First-principles data

PbAlO3 (space group Pm-3m, #221) by PBEsol => isotropic Poisson ratio (VRH) 0.319, vL (polycrystal) 5.261 km s⁻¹, polycrystalline shear wave velocity 2.713 km s⁻¹, ΘD (elastic) 410.0 K
Ti2Co3Si (space group P63/mmc, #194) by r²SCAN+rVV10 (remark: doubtful: it includes the strain energy of another functional's geometry) => formation energy -0.53 eV/atom
cobalt digermanide (CoGe2) (space group C2/m, #12), (100) surface, 14.4 Å film by r2SCAN => E_vac − EF 4.64 eV
YScCS (space group R3m), (11-20) surface, 7.1 Å film by PBEsol => VBM depth below vacuum 3.45 eV
SnBiSe3(010) surface (space group P21/m, #11), 6.0 Å film by HSE06 => density of electronic states g(E) within roughly 0.2 eV on either side of the Fermi level 0.309 states/eV per atom
YBiO3 (space group R-3, #148) by rSCAN (remark: doubtful: it includes the strain energy of another functional's geometry) => formation energy -2.58 eV/atom
orthorhombic platinum monosilicide (space group Pnma, #62), Cd replacing Si (Cd_{Si}), 1 in 16 by LDA => density of electronic states g(E) within roughly 0.4 eV on either side of the Fermi level 0.237 states/eV per atom
Sr2Au5Al5 (space group Pmmm), Ga substituting for Al (next to 3 Al and 5 Au), 1 in 10 by r2SCAN => lattice parameter along the a axis 4.350 Å, b-axis length 5.556 Å, lattice parameter c 9.955 Å, ⟨d⟩ from the doped site to its 8 NNs 2.786 Å, relative change in mean atomic volume 0.033 %
Ti3Nb2Al2 (space group R-3m, #166) by HSE06 => calculated band gap 0.00 eV
Hf6Si2P(10-10) surface (space group P-62m, #189), 18.6 Å film by SOGGA => density of electronic states g(E) within roughly 0.2 eV on either side of the Fermi level 0.569 states/eV per atom
Sn2GeS2Se4 (space group C2/m, #12), Bi replacing Sn (Bi_{Sn}), 1 in 6 by r²SCAN+D3(BJ) => lattice parameter along the a axis 13.80 Å, b-axis length 3.715 Å, lattice parameter c 8.874 Å, ⟨d⟩ from the doped site to its 6 NNs 2.757 Å, relative change in mean atomic volume 1.418 %
tantalum diarsenide (TaAs2), film with its surfaces parallel to the (101) planes, about 10 Å thick, with P for the outermost As by PBEsol => mean nearest-neighbour (NN) spacing 2.609 Å, thickness t measured between outermost atomic centres 8.297 Å, separation between a replacement atom and the closest atom in the rest of the thin film 2.547 Å
SrCu2AsSb (space group P4/nmm, #129), Sn replacing Sb (Sn_{Sb}), 1 in 8 by vdW-DF-C09 => density of electronic states g(E) within roughly 0.4 eV on either side of the Fermi level 0.350 states/eV per atom
Eu4Zn7CuGa8 (space group I-42m) by PBEsol (remark: not the ground state) => spin polarization near the Fermi level 74.75 %, maximum local spin moment 6.724 μ_B, energy relative to the composition-weighted average of EuCu2Ga2 and EuZn2Ga2 in their P4/nmm forms 3.838 meV atom⁻¹
Ca2BiPO6 (space group Cmc21, #36) by PBEsol => ΘD (elastic) 349.4 K
BaZnAl2(11-20) surface (space group R-3m, #166), 4.3 Å film by AM05 => E_vac − EF 2.78 eV
La5NiTe2 (space group Pbam, #55) by r2SCAN => cell volume per atom 30.9 Å³/atom
Zr3B4 (space group Immm), (100) surface, 8.0 Å film by r²SCAN+rVV10 => E_vac − EF 3.48 eV
CaSn2S5 (space group Pmmn, #59), 2D sheet, 1 layer by optB88-vdW => electron band mass 0.32 m0
Sr3SnGe2F18 (space group R32, #155) by PBEsol => cell volume per atom 15.8 Å³/atom
Ta2NbGa2 (space group P4/mbm, #127), Ti replacing Ta (Ti_{Ta}), 1 in 12 by r²SCAN+SOC => density of electronic states g(E) within roughly 0.4 eV on either side of the Fermi level 0.388 states/eV per atom
BaSc2Pt2 (space group I4/mmm, #139) by vdW-DF2 => density of electronic states g(E) within roughly 0.4 eV on either side of the Fermi level 0.844 states/eV per atom
LaY2AlC (space group P2/m, #10) by WC => density of electronic states g(E) within roughly 0.4 eV on either side of the Fermi level 0.612 states/eV per atom
Sc4Sb3Se (space group Cmmm, #65), neutral H interstitial (H_{i}), 32-atom cell by HSE06 => density of electronic states g(E) within roughly 0.4 eV on either side of the Fermi level 0.230 states/eV per atom